First-principles data

We ran PBE0-D3(BJ)/SMD//B3LYP-D4 with no outer waters on the aqueous equilibrium [Pb(H2O)6]²⁺ + C2H3O2⁻ ⇌ [Pb(C2H3O2)(H2O)3]⁺ + 3 H2O (ligand, in any protonation state: acetate) (remark: the same calculation in ωB97M-V/SMD missed its lab check; the method's mean absolute error on like measurements is 8.8 log units) and found that its log10 of the binding constant at 25 °C is 9.9.